Calculated properties

| formula | space group | case | method | remark | highest zone-center phonon [cm⁻¹] |
|---|---|---|---|---|---|
| tetragonal CSe<sub>2</sub> | P4<sub>2</sub>/mnm, no. 136 | pressurized to 1.5 GPa | DFT (LDA) | without LO-TO splitting | 1299 |
| tetragonal UCoP<sub>2</sub> | I4/mmm, no. 139 | - | PET-OMat-S (machine-learned potential) | without LO-TO splitting | 353 |
| orthorhombic CH<sub>3</sub>BrClF | Pnma, no. 62 | - | rVV10 | without LO-TO splitting | 3114 |
| tetragonal LaPt<sub>3</sub>Ge | P4mm, no. 99 | - | DFT-PBEsol | without LO-TO splitting | 286 |